Calculated properties

compound & space group & method & result \\
\hline
ScPtCuAl & F$\bar{4}$3m & DFT-r2SCAN & average Bader charge of Sc 1.61 e; average Bader charge of Pt -2.51 e; average Bader charge of Cu -0.59 e; average Bader charge of Al 1.49 e \\
PbPdBr$_{5}$ & C2/c & r²SCAN+rVV10 & average Bader charge of Pb 1.23 e; average Bader charge of Pd 0.62 e; average Bader charge of Br -0.37 e \\
Sm4Pd10In21 & C2/m & DFT-r2SCAN & average Bader charge of Sm 1.46 e; average Bader charge of Pd -0.95 e; average Bader charge of In 0.17 e \\
Ba2CoNpO6 & Fm-3m & r²SCAN+U & average Bader charge of Ba 1.60 e; average Bader charge of Co 1.44 e; average Bader charge of Np 2.71 e; average Bader charge of O -1.22 e \\